First-principles data

Crystal	Symmetry	Method	Result
monoclinic La3Pt8Ga3	C2/m	r2SCAN	partial DOS of La 5d states at EF per eV and La atom 0.37; partial DOS of La 4f states at EF per eV and La atom 0.048; partial DOS of Pt 5d states at EF per eV and Pt atom 0.17; partial DOS of Ga 4s states at EF per eV and Ga atom 0.053; partial DOS of Ga 4p states at EF per eV and Ga atom 0.27
hexagonal MgAg2In	P63/mmc	r2SCAN	partial DOS of Ag 4d states at EF per eV and Ag atom 0.034; partial DOS of In 5s states at EF per eV and In atom 0.043; partial DOS of In 5p states at EF per eV and In atom 0.46
tetragonal GdCo9Si2	I41/amd	r2SCAN	partial DOS of Gd 5d states at EF per eV and Gd atom 0.49; partial DOS of Gd 4f states at EF per eV and Gd atom 0.022; partial DOS of Co 3d states at EF per eV and Co atom 0.70; partial DOS of Si 3p states at EF per eV and Si atom 0.38
SrEuTl2	P4/mmm	r2SCAN	partial DOS of Sr 4d states at EF per eV and Sr atom 0.34; partial DOS of Eu 5d states at EF per eV and Eu atom 0.41; partial DOS of Eu 4f states at EF per eV and Eu atom 0.44; partial DOS of Tl 6s states at EF per eV and Tl atom 0.046; partial DOS of Tl 6p states at EF per eV and Tl atom 0.51
Ca2ZnAl6	C2/m	r2SCAN	partial DOS of Ca 3d states at EF per eV and Ca atom 0.37; partial DOS of Zn 3d states at EF per eV and Zn atom 0.015; partial DOS of Al 3p states at EF per eV and Al atom 0.26
Pd2Sn4Sb	R-3m	r2SCAN	partial DOS of Pd 4d states at EF per eV and Pd atom 0.24; partial DOS of Sn 5s states at EF per eV and Sn atom 0.13; partial DOS of Sn 5p states at EF per eV and Sn atom 0.39; partial DOS of Sb 5s states at EF per eV and Sb atom 0.077; partial DOS of Sb 5p states at EF per eV and Sb atom 0.54
tetragonal NaPd2Ge2	I4/mmm	r2SCAN	partial DOS of Pd 4d states at EF per eV and Pd atom 0.28; partial DOS of Ge 4s states at EF per eV and Ge atom 0.050; partial DOS of Ge 4p states at EF per eV and Ge atom 0.48
IrGe2	Cmce	r2SCAN	partial DOS of Ir 5d states at EF per eV and Ir atom 0.40; partial DOS of Ge 4s states at EF per eV and Ge atom 0.077; partial DOS of Ge 4p states at EF per eV and Ge atom 0.20
Ni9AlB8	Cmcm	r2SCAN	partial DOS of Ni 3d states at EF per eV and Ni atom 0.65; partial DOS of Al 3p states at EF per eV and Al atom 0.15; partial DOS of B 2p states at EF per eV and B atom 0.23
rhombohedral La2Co2Ni15	R-3m	r2SCAN	partial DOS of La 5d states at EF per eV and La atom 0.29; partial DOS of La 4f states at EF per eV and La atom 0.048; partial DOS of Co 3d states at EF per eV and Co atom 1.21; partial DOS of Ni 3d states at EF per eV and Ni atom 0.84
cubic La6Mg23P	Fm-3m	r2SCAN	partial DOS of La 5d states at EF per eV and La atom 1.79; partial DOS of La 4f states at EF per eV and La atom 0.11; partial DOS of P 3p states at EF per eV and P atom 0.061
trigonal LaAuAs	P3m1	r2SCAN	partial DOS of La 5d states at EF per eV and La atom 0.94; partial DOS of La 4f states at EF per eV and La atom 0.10; partial DOS of Au 5d states at EF per eV and Au atom 0.080; partial DOS of As 4s states at EF per eV and As atom 0.023; partial DOS of As 4p states at EF per eV and As atom 0.16
triclinic V2W3	P-1	r2SCAN	partial DOS of V 3d states at EF per eV and V atom 0.72; partial DOS of W 5d states at EF per eV and W atom 0.28
orthorhombic V5Mn	Cmmm	r2SCAN	partial DOS of V 3d states at EF per eV and V atom 0.98; partial DOS of Mn 3d states at EF per eV and Mn atom 0.44
SrMg3Zn2	C2/m	r2SCAN	partial DOS of Sr 4d states at EF per eV and Sr atom 1.09; partial DOS of Zn 3d states at EF per eV and Zn atom 0.006
tetragonal ZrV4Mo5	P4/mmm	r2SCAN	partial DOS of Zr 4d states at EF per eV and Zr atom 0.67; partial DOS of V 3d states at EF per eV and V atom 0.72; partial DOS of Mo 4d states at EF per eV and Mo atom 0.71